## Ga2PSb in R3m, +2.4% biaxial strain in the (0001) plane
optB88-vdW results
energy difference ΔE with respect to the unstrained lattice: 10.56 meV per atom
mean biaxial stress (tension positive): 2.753 GPa

## tetragonal SrCa2LaNi in P4/mmm, -2.25% biaxial strain in (100), no Poisson relaxation
SevenNet-l3i5 (machine-learned potential) results
lowest Γ-point phonon frequency excluding acoustic modes (imaginary reported as negative): -75.61 1/cm

## trigonal CoCu2In2 in P3m1, using the CoAu2In2 cell parameters
r2SCAN meta-GGA results
theoretical electronic band gap: 0.00 eV

## alpha-Zr2N2S
PET-OMAD-S (machine-learned potential) results
remark: without LO-TO splitting
highest Γ-point phonon frequency: 582 1/cm

## rhombohedral Cd3Zn2Se2Te3 in R3m, +1.5% biaxial strain in (0001), no Poisson relaxation
HSE06 hybrid DFT results
remark: without LO-TO splitting
highest Γ-point phonon frequency: 211 1/cm

## orthorhombic ordered In0.6Al0.4As in Imm2
DFT-LDA results
remark: doubtful: the gap is so narrow that the bands may be inverted
directional harmonic mean hole mass ⟨1/mh*⟩⁻¹: 0.057 mₑ

## rhombohedral Mo2N in R-3m, at a pressure of 4 GPa
rSCAN results
theoretical electronic band gap: 0.00 eV
expt.: Mo2N (phase not stated) at ambient pressure: band gap 0 eV (a metal, no gap)

## rhombohedral KBa2InBr6 in R3
rMS-RPBEl results
average volume per atom: 46.8 Å³ per atom

## cubic Ba2LuPO6 in Fm-3m
TASK results
me*: 0.88 mₑ

## VPt in P4/mmm, -2% uniaxial strain along [001]
TPSS results
density of states within about 0.2 eV of the Fermi energy: 0.702 states/eV per atom
average vF: 4.429 10⁵ m/s

## LiAg3TiSe4 in P-43m
GGA-PBEsol results
elastic stiffness constant C44: 10.13 GPa
Hill-averaged Poisson ratio: 0.336
longitudinal sound velocity vl (polycrystalline): 3.160 km/s
shear sound speed (polycrystalline): 1.569 km/s
Debye characteristic temperature from elastic data: 180.7 K

## Ru3Ni in P-6m2
DFT-LDA results
average volume per atom: 12.5 Å³ per atom

## tetragonal Mg2CdZnO4 in P4mm, -4.5% biaxial strain parallel to (001)
BLYP results
theoretical direct gap Eg,dir: 1.260 eV

## rhombohedral NiPtF6 in R-3, +1.5% biaxial strain parallel to (10-10)
WC results
maximum atom-resolved spin moment: 1.651 μB

## orthorhombic Hf6Nb2WIn3 in Cmmm
r2SCAN meta-GGA results
Debye characteristic temperature from elastic data: 269.7 K

## rhombohedral BaCdS2O8 in R-3, using the BaMgS2O8 cell parameters
HSE06+BSE results
binding energy of the first direct exciton: 0.901 eV
refractive index at 589 nm including excitonic effects: 1.780

## rhombohedral AlBN2 in R3m, +2% biaxial strain parallel to (0001)
DFT-LDA results
theoretical electronic band gap: 3.16 eV

## monoclinic Si3CN4 in Pm
GGA-PBEsol results
directional harmonic mean hole mass ⟨1/mh*⟩⁻¹: 0.585 mₑ
modulus of rigidity (Hill average): 98.92 GPa
VRH Young's modulus: 241.9 GPa
ω_max(Γ) of the simulation cell: 1072 1/cm
energy relative to the composition-weighted average of CN and SiN in their Pnnm forms: 180.9 meV per atom
Hill-averaged Poisson ratio: 0.223

## AlB2-type TiB2 in P6/mmm, -2.25% [11-20] uniaxial strain, lateral dimensions fixed
HSE06 hybrid DFT results
density of states within about 0.2 eV of the Fermi energy: 0.098 states/eV per atom
energy difference ΔE with respect to the unstrained lattice: 9.692 meV per atom
uniaxial tensile stress (negative in compression): -16.86 GPa

## LaBi2O4Br in P4/mmm, +0.8% uniaxial strain along [100]
GGA-PBEsol results
remark: without LO-TO splitting
highest Γ-point phonon frequency: 497 1/cm

## rhombohedral ordered Mg0.5Cd0.5O in R3m, at a pressure of 8 GPa
r2SCAN+D3(BJ) results
remark: without LO-TO splitting
highest Γ-point phonon frequency: 639 1/cm

## W2NbAl in P42/mmc
GGA-PBEsol results
elastic stiffness constant C44: 107.2 GPa
Hill-averaged Poisson ratio: 0.269
longitudinal sound velocity vl (polycrystalline): 5.634 km/s
shear sound speed (polycrystalline): 3.165 km/s
Debye characteristic temperature from elastic data: 418.8 K

## orthorhombic In2Al2AsSb3 in Pmm2
TM results
theoretical direct gap Eg,dir: 0.642 eV

## rhombohedral In2PbBr6 in R3
PET-MAD-S 1.6 (machine-learned potential) results
remark: without LO-TO splitting
highest Γ-point phonon frequency: 178 1/cm

## tetragonal Ba2PtSe in P4/mmm
TASK results
remark: doubtful
directional harmonic mean hole mass ⟨1/mh*⟩⁻¹: 0.560 mₑ

## Mg4AuSn in I422
PET-OMat-S (machine-learned potential) results
average volume per atom: 22.4 Å³ per atom

## orthorhombic Hf2Ni2Sn in Cmmm
PBEsol+DMFT results
long-time d-shell moment in the paramagnet (maximum over sites): 0.044 μB
maximum equal-time d-shell moment: 1.036 μB
m*/m_band: 1.086

## KCaP in P-62m
optB88-vdW results
theoretical direct gap Eg,dir: 0.616 eV

## monoclinic InAl2GaAsSb3 in Pm
r2SCAN meta-GGA results
mass per unit volume: 4.871 g/cm^3
average nearest-neighbor distance: 2.592 Å
lattice parameter a: 7.519 Å
unit-cell parameter b: 4.333 Å
c lattice constant: 7.530 Å
lattice angle β of the conventional cell: 109.4 deg

## cubic ZrNb3C4 in Pm-3m
HSE06 hybrid DFT results
remark: without LO-TO splitting
highest Γ-point phonon frequency: 664 1/cm

## cubic InMgF3 in Pm-3m
r2SCAN meta-GGA results
E_form: -2.99 eV atom⁻¹

## monoclinic PbZrO3 in Cm
MS0 results
theoretical electronic band gap: 2.82 eV